Calculated properties

According to harmonic transition-state theory on optB88-vdW//rev-vdW-DF2, the decomposition of surface-bound CCCH₂O to surface-bound CCCHO and hydrogen adatom on Ir(100) (remark: the same calculation in rev-vdW-DF2 missed its lab check on barriers) has a decadic logarithm of the forward rate coefficient in s⁻¹ at 200 °C of 4.4, a decadic logarithm of the forward rate coefficient in s⁻¹ at 300 °C of 5.9, a decadic logarithm of the forward rate coefficient in s⁻¹ at 400 °C of 6.9 and a lg(k_rev/s⁻¹) at 300 °C, site-normalised, unit coverages of 2.1.
At the harmonic transition-state theory on rev-vdW-DF2 level, the Al(CH₃)₃* → Al(CH₃)₂* + CH₃* elementary step on rhodium (211) with 1.7 acac ligands per square nanometre (1.78 nm² cell, acac: acetylacetonate) (remark: this method missed its lab check on clean surfaces' barriers; an adsorbed state may be short-lived; it may split as it lands; only an estimate, as no saddle converged; may be too fast, as any rise to the separated fragments isn't counted) shows a decadic logarithm of the forward rate coefficient in s⁻¹ at 200 °C of 10.6, a decadic logarithm of the forward rate coefficient in s⁻¹ at 300 °C of 11.0 and a decadic logarithm of the forward rate coefficient in s⁻¹ at 400 °C of 11.4.
According to harmonic transition-state theory on rev-vdW-DF2, the reaction Ru(C6H6)(tmm)* → Ru(C6H6)* + tmm* on Ru(0001) precovered with 3.1 tmm per nm² (1.59 nm² cell, tmm: trimethylenemethane) (remark: this method missed its lab check on clean surfaces' barriers; only an estimate, as no saddle converged; may be too fast, as any rise to the separated fragments isn't counted) has a decadic logarithm of the forward rate coefficient in s⁻¹ at 200 °C of -54.2, a decadic logarithm of the forward rate coefficient in s⁻¹ at 300 °C of -42.4, a decadic logarithm of the forward rate coefficient in s⁻¹ at 400 °C of -34.1 and a log10 of the reactive sticking coefficient at 300 °C, neglecting site blocking by the layer of -55.0.
According to harmonic transition-state theory on r2SCAN+rVV10//rev-vdW-DF2, the reaction Ru(EtCp)2* → Ru(EtCp)* + (EtCp)* on Al-terminated RuAl(100) precovered with 14.9 Al per nm² (1.61 nm² cell) (remark: the same calculation in rev-vdW-DF2 missed its lab check on clean surfaces' barriers; the barrier may be too high, as the path starts above the reactants' lowest state; the layer is metastable; the path may rise further; only an estimate, as no saddle converged; may be too fast, as any rise to the separated fragments isn't counted) has a decadic logarithm of the forward rate coefficient in s⁻¹ at 200 °C of -13.5, a decadic logarithm of the forward rate coefficient in s⁻¹ at 300 °C of -8.8, a decadic logarithm of the forward rate coefficient in s⁻¹ at 400 °C of -5.5 and a log10 of the reactive sticking coefficient at 300 °C of -18.2.